First-principles data

Ni(CO)$_{4}$(g) + 4 N$_{2}$O(g) → Ni(s) + 4 CO$_{2}$(g) + 4 N$_{2}$(g) | ωB97M(2) with measured sublimation enthalpies (remark: the same calculation in ωB97M-V missed its lab check) | change in enthalpy on reaction, ΔH, at 298 K -11.15 eV
Pt(111) with no preadsorbed species, band of the Mo-O stretch of O bonded to Mo (one mode per cell) at the reacting site after the step MoO2Cl2 → MoOCl2* + O*, cell area 1.1 nm² | PBEsol (remark: the product may have lower forms) | average bond length for the stretching mode 1.670 Å
GaN, Ga vacancy next to an In-for-Ga substitution (VGa–InGa), charge 0, spin 3/2, about Cs symmetry, nucleus: Ga with 4 N at 1.92 to 1.95 Å, 3.88 Å from the atom with the most spin, mean of 2 alike | PBEsol on HSE06 geometries | C$_{Q}$(⁶⁹Ga) 9.60 MHz | Voronoi spin population of the atom -0.001 electrons
amorphous mixed oxide of indium, gallium and zinc in the atomic proportions 2:1:2, O atom (bonded to 2 In and 1 Zn at 1.88 to 2.10 Å), pristine, quenched model 7 | r2SCAN (remark: such values missed their lab check; a learned potential made the glass) | ¹⁷O quadrupole coupling constant (C_Q) -4.00 MHz | EFG tensor asymmetry 0.67
amorphous ZrO2, reaction Zr-O + HBr → Zr-Br + H-O of one molecule with one Zr-O bond, at one 2.38 Å bond picked as typical, with the attacked Zr bonded to 6 O, and the leaving O to 4 Zr at angles of 86°, 92° and 92° to the bond | r2SCAN on r2SCAN+rVV10 geometries (remark: the same calculation in r2SCAN+rVV10 missed its lab check on reaction energies; a learned potential made the glass; other bonds change too; the search is unsure in glasses with a metal; the molecule falls apart with no barrier) | ΔE$_{rxn}$ (vs. free molecule + empty glass, negative = favourable) 2.32 eV
aqueous H$_{2}$O$_{2}$/NH$_{3}$ oxidation of the Si-H bond, with Si(OSiH$_{3}$)$_{2}$(SiH$_{3}$)-H as a cluster model of the native oxide of silicon, nonconcerted oxidation, 3 additional explicit H₂O, 1 M preformed etchant complex | ωB97M-V/SMD//B3LYP-D4 (remark: this method missed its lab check; the change with temperature is unreliable; probably too high, as this functional overestimates saddles with a long O-O bond) | Gibbs free energy of activation ΔG‡ at 80 °C for the greatest climb from the reactants or any previously reached minimum 94.8 kJ/mol | log10 k (Eyring, per bond, k in s⁻¹, 80 °C, 1 M preassociated etchant) -1.2
surface reaction CoH(PF$_{3}$)$_{4}$(ads) → Co(PF$_{3}$)$_{4}$(ads) + H(ads) on CoSi(100) (Co/Si termination, Co precoverage 20.5 nm⁻²), surface cell area 1.56 nm² | harmonic transition-state theory on optB88-vdW//rev-vdW-DF2 (remark: the same calculation in rev-vdW-DF2 missed its lab check on clean surfaces' barriers; may be too fast, as any rise to the separated fragments isn't counted) | reactive sticking coefficient at 300 °C (log10) 0.0
Ni3Si (Pm-3m), Ge on Si's site, rich limits set by the pure elements or spontaneous vacancies, ignoring other compounds | r2SCAN (remark: not checked against measurements) | solution energy of Ge under Ni-rich conditions, relative to bulk Ge -0.94 eV | solution energy of Ge under Si-rich conditions, relative to bulk Ge 0.80 eV
Q³ α-cristobalite SiO$_{2}$(101) surface (4.9 SiOH nm⁻²), band of the Si-O stretch of OH bonded to Si (mixed with the bend of OH bonded to Si; motion of the slab's own bonds; the higher in wavenumber of 2 such; one mode per cell) at the reacting site after the step O-Hf(C5H5)(NMe2)2* → O-HfH(C5H5)(NMe2)* + MeN=CH2 (earlier: HfCp(NMe2)3 binds at O-H and loses NMe2 as HNMe2), cell area 1.6 nm² | rev-vdW-DF2 (remark: the product may have lower forms) | average bond length for the stretching mode 1.626 Å
excess Ag atom in non-crystalline Ga$_{2}$O$_{3}$, total charge +1, E$_{F}$ halfway between the band edges, sample mean over cells with the metal at each cell's lowest-energy site | PBEsol on r2SCAN geometries (remark: not checked against measurements; a learned potential made the glass) | insertion energy relative to bulk Ag 0.20 eV | incorporation energy relative to an isolated Ag atom -2.89 eV
α-As$_{2}$Te$_{3}$, Bi-for-As substitution (BiAs), 4i site, CN = 3 (Te), mean d = 2.67 Å | DD-RSH-CAM (remark: this method missed its lab check) | only stable charge state 0.00 e
amorphous In-Ga oxide (In:Ga = 3:1), In atom (bonded to 4 O; to 5 O without the defect; 2.29 Å from the defect) at an O vacancy (charge 0; the missing O was bonded to 2 In and 1 Ga; nearest metals In at 1.6 Å, Ga at 1.6 Å, In at 2.3 Å, In at 3.2 Å and Ga at 3.5 Å) | r2SCAN (remark: such values missed their lab check, which had only other elements; a learned potential made the glass) | ¹¹⁵In NQCC (C_Q) -364 MHz | EFG tensor asymmetry 0.63
amorphous In-Ga-Zn oxide (In:Ga:Zn = 3:1:2), O atom (bonded to 1 In, 1 Ga and 1 Zn; 2.79 Å from the defect) at an O vacancy (charge +2; the missing O was bonded to 4 In; nearest metals In at 2.3 Å, In at 2.4 Å, In at 2.5 Å, In at 2.6 Å and Ga at 3.5 Å) | LAK on r2SCAN geometries (remark: such values missed their lab check; a learned potential made the glass) | ¹⁷O quadrupole coupling constant (C_Q) 5.24 MHz
diffusion of the interstitial N along the coincidence interface of Al3Sc(111) with Ti-terminated TiN(111), domain-matched at 1:4 surface unit cells, 0° twist, TiN carrying strains of -3.4% and -3.4% | r2SCAN (remark: this method missed its lab check; an idealized interface) | migration energy along [10$\bar{1}$] 1.70 eV | migration energy along [$\bar{1}$2$\bar{1}$] 1.70 eV | minimum migration barrier over directions, relative to the bulk value 0.64 eV | migration barrier in the easiest direction minus the bulk's, plus the segregation energy -0.41 eV
pristine ($\bar{1}$11) facet of m-HfO$_{2}$, F atom (bonded to Xe) of intact adsorbed XeF2, coverage 0.76 × 10¹⁴ cm⁻² | r2SCAN on r2SCAN+rVV10 geometries (remark: at best metastable, as a reacted form is lower) | ground-state Bader charge of F -0.55 e
CF$_{2}$ on fluorinated hexagonal-phase La$_{2}$O$_{3}$(0001) with F at a surface density of 15.0 nm⁻², undissociated, 0.83 molecules/nm² | HSE06-D3//r2SCAN+rVV10 (remark: not checked against measurements; one of several forms of this termination; the surface is metastable, as it has a lower form) | adsorption energy E$_{ads}$ (negative = exothermic) -0.53 eV